When Rb3Ce2PaTe6 (C2/m) is calculated with r2SCAN+rVV10, the magnetic moment per atom is 0.3 μB/atom. We ran r2SCAN meta-GGA on Hf4C2Sb (Cmcm, No. 63) and found that its optical dielectric constant (real part, 633 nm) is 1.3 and its ε2 at 633 nm is 16. When SrRhPtGa2 (P4/nmm, No. 129) is calculated with r2SCAN meta-GGA, the density of states at the Fermi level with spin-orbit coupling is 0.37 per eV per atom. We ran r2SCAN meta-GGA on Pd8GaAl2 (C2/m, No. 12) and found that its formation energy is -0.6 eV/atom.